DFT results

| Compound | Symmetry | Functional | Calculated band gap [eV] |
|---|---|---|---|
| RhInSn | I4/mmm | HSE06 | 0.0 |